First-principles data

- BiGaTeO₆ [P312]: Meep, on r²SCAN with the gap of HSE06 flat-lens zone efficiency at λ = 633 nm 34.5 %